Y3Au4Ga2 [C2/m]
functional: DFT (r2SCAN)
reflectance (450 nm): 42 %
reflectance (550 nm): 50 %
reflectance (633 nm): 58 %
reflectance (650 nm): 59 %

Pb2TeBr2 [P-3m1]
functional: hybrid DFT (HSE06)
calculated band gap: 2.24 eV